Within r2SCAN+rVV10, the reaction [C4H10Si]H* + Ru(EtCp)2 → [C4H10Si]Ru(EtCp)* + EtCpH (Ru(EtCp)2 = bis(ethylcyclopentadienyl)ruthenium) at a full inhibitor layer of butylsilane (bound by SiH3(nBu) → SiC4H11* + ½ H2; 6.1 per nm²), less one molecule per cell, on bare (111) face of copper (1.48 nm² cell) (remark: not checked against measurements; from a constrained structure, not a true saddle; its electronic state is in doubt) is found to have a transition-state energy (relative to the separated reactants) of 5.39 eV and an activation barrier (from the adsorbed state) of 6.23 eV.
Within r2SCAN+rVV10, the reaction [C8H17S]* + HfCp(NMe2)3 → NMe2* + [C8H17S]Hf(C5H5)(NMe2)2 (HfCp(NMe2)3 = (cyclopentadienyl)tris(dimethylamido)hafnium) at a full inhibitor layer of 1-octanethiol (bound by OctSH → C8H17S* + ½ H2; 6.1 per nm²) on bare (110) face of tungsten (1.48 nm² cell) (remark: not checked against measurements; an inhibitor lifts off the surface, over an unknown barrier; from a constrained structure, not a true saddle) is found to have a transition-state energy (relative to the separated reactants) of 9.69 eV and an activation barrier (from the adsorbed state) of 10.20 eV.
The reaction NiCp2 → Ni(C5H5)* + C5H5* (NiCp2 = bis(cyclopentadienyl)nickel) on bare TiN(100) (1.16 nm² cell) was studied in rev-vdW-DF2//r2SCAN+rVV10 (remark: r2SCAN+rVV10 missed its lab check on barriers; from a constrained structure, not a true saddle), where its transition-state energy (relative to the separated reactants) equals -1.51 eV.
Within rev-vdW-DF2//r2SCAN+rVV10, the reaction O-H* + RuCpEt(CO)2 → O-RuEt(CO)2* + CpH (RuCpEt(CO)2 = dicarbonyl(cyclopentadienyl)(ethyl)ruthenium) at a full inhibitor layer of acetic acid (bound by AcOH + OH* → C2H3O2* + H2O; 3.4 per nm²) on amorphous SiO2 surface with an OH density of 4.1 nm⁻² (1.45 nm² cell) (remark: not checked against measurements; one patch of a glass that a learned potential made; the slab has a lower form) is found to have a transition-state energy (relative to the separated reactants) of 1.89 eV, an activation barrier (from the adsorbed state) of 2.54 eV, a shift of the transition-state energy by the inhibitor (inhibited less uninhibited surface, each at its best site) of 1.45 eV, a reaction energy (from the separated reactants to the adsorbed products) of 0.89 eV and a reaction energy (from the separated reactants to the separated products) of 1.00 eV.
Within HSE06-D3(BJ)//r2SCAN+rVV10, the reaction O-H* + InMe3 → O-InMe2* + CH4 (InMe3 = trimethylindium) at a full inhibitor layer of (dimethylamino)trimethylsilane (bound by SiMe3(NMe2) + H* → SiC3H9* + C2H7N; 2.7 per nm²) on amorphous Al2O3 surface with an OH density of 7.2 nm⁻² (1.11 nm² cell) (remark: not checked against measurements; from a constrained structure, not a true saddle; one patch of a glass that a learned potential made; the slab has a lower form) is found to have a transition-state energy (relative to the separated reactants) of 0.39 eV, an activation barrier (from the adsorbed state) of 1.16 eV and a shift of the transition-state energy by the inhibitor (inhibited less uninhibited surface, each at its best site) of 1.22 eV.
Within rev-vdW-DF2//r2SCAN+rVV10, the reaction Hf(MeCp)2Me2 → Hf(MeCp)Me2* + MeCp* (Hf(MeCp)2Me2 = dimethylbis(methylcyclopentadienyl)hafnium) at a full inhibitor layer of butanethiol (bound by BuSH → C4H9S* + ½ H2; 5.7 per nm²), less one molecule per cell, on bare (0001) face of ruthenium (1.57 nm² cell) (remark: not checked against measurements; from a constrained structure, not a true saddle) is found to have a transition-state energy (relative to the separated reactants) of 5.24 eV, an activation barrier (from the adsorbed state) of 5.87 eV and a shift of the transition-state energy by the inhibitor (inhibited less uninhibited surface, each at its best site) of 7.60 eV.
Within r2SCAN+rVV10, the reaction O-H* + Ru(tmm)(CO)3 → O-Ru(CO)3(tmm·H)* (Ru(tmm)(CO)3 = tricarbonyl(trimethylenemethane)ruthenium) at a full inhibitor layer of 3-hexyne (bound by hexyne + H* → C6H11*; 2.8 per nm²) on w-CoO(0001) with a bridging OH density of 5.7 × 10¹⁴ cm⁻² (Co native oxide model) (1.40 nm² cell) (remark: not checked against measurements; from a constrained structure, not a true saddle) is found to have a transition-state energy (relative to the separated reactants) of 3.00 eV, an activation barrier (from the adsorbed state) of 3.40 eV and a shift of the transition-state energy by the inhibitor (inhibited less uninhibited surface, each at its best site) of 2.80 eV.
The reaction O-H* + GaMe3 → O-GaMe2* + CH4 (GaMe3 = trimethylgallium) at a full inhibitor layer of butanethiol (bound by BuSH + OH* → C4H9S* + H2O; 3.3 per nm²), less one molecule per cell, on amorphous HfO2 surface with an OH density of 6.7 nm⁻² (1.19 nm² cell) was studied in r2SCAN+rVV10 (remark: not checked against measurements; one patch of a glass that a learned potential made), where its transition-state energy (relative to the separated reactants) equals -0.11 eV, its activation barrier (from the adsorbed state) equals 0.88 eV, its shift of the transition-state energy by the inhibitor (inhibited less uninhibited surface, each at its best site) equals 0.54 eV, its reaction energy (from the separated reactants to the adsorbed products) equals -1.05 eV and its reaction energy (from the separated reactants to the separated products) equals -0.90 eV.
The reaction MoF6 → MoF4* + F* + F* (in which further bonds part too) on bare (110) face of tantalum (1.23 nm² cell) was studied in rev-vdW-DF2//r2SCAN+rVV10 (remark: r2SCAN+rVV10 missed its lab check on barriers; a higher saddle may lie on the way; a lower path may exist; from a constrained structure, not a true saddle; its electronic state is in doubt; other bonds change too; the path was followed in a higher electronic state), where its transition-state energy (relative to the separated reactants) equals -3.13 eV.
The reaction Hf(NMe2)4 → C8H23HfN4* + H* (by C-H scission; Hf(NMe2)4 = tetrakis(dimethylamido)hafnium) at a full inhibitor layer of bis(dimethylamino)dimethylsilane (bound by SiMe2(NMe2)2 + H* → SiC4H12N* + C2H7N; 1.9 per nm²) on amorphous RuO2 film on Ru(0001) bearing 3.8 OH/nm² (model of the native oxide on Ru) (1.57 nm² cell) was studied in r2SCAN+rVV10 (remark: not checked against measurements; one patch of a glass that a learned potential made), where its transition-state energy (relative to the separated reactants) equals -0.19 eV, its activation barrier (from the adsorbed state) equals 0.95 eV, its shift of the transition-state energy by the inhibitor (inhibited less uninhibited surface, each at its best site) equals 2.12 eV and its reaction energy (from the separated reactants to the adsorbed products) equals -2.27 eV.
The reaction O-[C4H12NSi]* + MoCl5 → O-MoCl4* + [C4H12NSi]Cl at a full inhibitor layer of bis(dimethylamino)dimethylsilane (bound by SiMe2(NMe2)2 + H* → SiC4H12N* + C2H7N; 2.0 per nm²) on β-Si3N4(0001) with mixed OH/NH termination (6.0 and 6.0 groups per nm², respectively) (1.50 nm² cell) was studied in rev-vdW-DF2//r2SCAN+rVV10 (remark: not checked against measurements; an unconfirmed saddle; the slab has a lower form), where its transition-state energy (relative to the separated reactants) equals 3.14 eV and its activation barrier (from the adsorbed state) equals 3.74 eV.
Within optB88-vdW//r2SCAN+rVV10, the reaction [C4H9S]* + HfCl4 → Cl* + [C4H9S]HfCl3 at a full inhibitor layer of butanethiol (bound by BuSH + OH* → C4H9S* + H2O; 5.8 per nm²), less one molecule per cell, on hexagonal La2O3(0001) surface with a hydroxyl density of 10.0 OH/nm² (1.20 nm² cell) (remark: not checked against measurements; from a constrained structure, not a true saddle; other bonds change too; the slab has a lower form; the surface has many forms, and lower ones may exist; the true top may be higher) is found to have a transition-state energy (relative to the separated reactants) of 0.17 eV and an activation barrier (from the adsorbed state) of 0.92 eV.